Calculated properties

When MgPtZn [Imma] is calculated with r2SCAN, the interband part of Im ε(ω) at a photon energy of 0.5 eV is 52, the interband part of Im ε(ω) at a photon energy of 0.75 eV is 51, the interband part of Im ε(ω) at a photon energy of 1 eV is 33, the interband part of Im ε(ω) at a photon energy of 1.25 eV is 19, the interband part of Im ε(ω) at a photon energy of 1.5 eV is 13 and the interband part of Im ε(ω) at a photon energy of 2 eV is 10.

We ran r2SCAN on Pd₆SnTe₂ [I4mm] and found that its interband part of Im ε(ω) at a photon energy of 3 eV is 6.7 and its interband part of Im ε(ω) at a photon energy of 5 eV is 6.0.

We ran r2SCAN on Y₂Pt₄AuGa₃ [P4̄m2] and found that its interband part of Im ε(ω) at a photon energy of 0.5 eV is 101, its interband part of Im ε(ω) at a photon energy of 0.75 eV is 56, its interband part of Im ε(ω) at a photon energy of 1 eV is 37, its interband part of Im ε(ω) at a photon energy of 1.25 eV is 31, its interband part of Im ε(ω) at a photon energy of 1.5 eV is 21 and its interband part of Im ε(ω) at a photon energy of 2 eV is 12.

We ran r2SCAN on Sc₂Pt₂Ge₃ [Cmcm] and found that its interband part of Im ε(ω) at a photon energy of 3 eV is 18 and its interband part of Im ε(ω) at a photon energy of 5 eV is 9.2.

When MgPd₃Zn₂ [P4/mmm] is calculated with r2SCAN, the interband part of Im ε(ω) at a photon energy of 0.5 eV is 25, the interband part of Im ε(ω) at a photon energy of 0.75 eV is 40, the interband part of Im ε(ω) at a photon energy of 1 eV is 24, the interband part of Im ε(ω) at a photon energy of 1.25 eV is 16, the interband part of Im ε(ω) at a photon energy of 1.5 eV is 12 and the interband part of Im ε(ω) at a photon energy of 2 eV is 10.

When Y3NiHg2In3 [P-62m] is calculated with r2SCAN, the interband part of Im ε(ω) at a photon energy of 3 eV is 19 and the interband part of Im ε(ω) at a photon energy of 5 eV is 7.6.

We ran r2SCAN on NbW₂MoB₄ [Amm2] and found that its interband part of Im ε(ω) at a photon energy of 3 eV is 14 and its interband part of Im ε(ω) at a photon energy of 5 eV is 15.

We ran r2SCAN on Ti2CrPt [P4/mmm] and found that its interband part of Im ε(ω) at a photon energy of 0.5 eV is 48, its interband part of Im ε(ω) at a photon energy of 0.75 eV is 38, its interband part of Im ε(ω) at a photon energy of 1 eV is 31, its interband part of Im ε(ω) at a photon energy of 1.25 eV is 30, its interband part of Im ε(ω) at a photon energy of 1.5 eV is 32 and its interband part of Im ε(ω) at a photon energy of 2 eV is 22.